Simulation summary

* Ti₈MgCa₇O₂₄ [I4̄m2]: DFT-HSE06 magnetic moment per atom 0.00 μB per atom
* (100) CdAg₂SiSe₂S₂ surface [C2]: DFT-r2SCAN (remark: may be polar) E_surf 0.94 J m⁻²
* Mg8O7(O2) [R-3m]: DFT-r2SCAN magnetic moment per atom 0.00 μB per atom
* Tm3Ir2Si3 [Cmcm], (041) surface: DFT-r2SCAN E_surf 1.46 J m⁻²
* InNaCl₄ [Pbcn]: G0W0 with spin-orbit coupling calculated band gap Eg 6.24 eV
* ferroelectric TaLiO₃ [R3c], Zr_Ta: the study of a defect (r2SCAN, against HSE06's band edges, with one trapped carrier's self-interaction removed) E_form (mid-gap Fermi level, growth conditions favoring the defect) 0.35 eV
* (130) Pt₄RbGe₄ surface [I4/m]: DFT-r2SCAN E_surf 0.78 J m⁻²
* (112̄0) Co₂Sr₃O₆ surface [R3̄c]: the study of adsorption in HSE06 (starting from r2SCAN's structures) E_ads(H) from HSE06 -1.61 eV
* Ag2HgSnSeS3 [Cm]: r2SCAN+rVV10 mass density 5.90 g/cm3, energy relative to competing phases 31 meV/atom, atomisation energy per atom 3.09 eV/atom
* (110) Ga₂AgLiTe₄ surface [I4̄]: the study of adsorption in HSE06 (starting from r2SCAN's structures) CO adsorption energy (HSE06) -0.34 eV
* CeAl2Ge2 [P-3m1], (10-11) surface: r2SCAN+rVV10 E_surf 0.90 J m⁻²
* SnNi₁₆Mg₇O₃₂ [I4̄2m]: r2SCAN+U mass density 5.09 g/cm3, energy relative to competing phases 64 meV/atom, D(EF) 0.19 per eV per atom